DFT results

When indium-doped HfO2 in the polar Pca2_1 phase, In on 6.25% of cation sites with compensating V_O on 1.56% of O sites (biaxially strained (-2%) (111) film, single Hf30In2O63 SQS, coherent polarization reversal by exchange of the polar and nonpolar spacer layers) is calculated with r2SCAN+rVV10, the mean displacement of the anion sublattice relative to the cation sublattice is 0.562 Å and the Z* of an anion averaged over its travel is -1.95 e.